DFT results

Task: estimate the r²SCAN result for InVO₃ (Pm3̄m).
Answer: rigidity modulus 69 GPa and E 185 GPa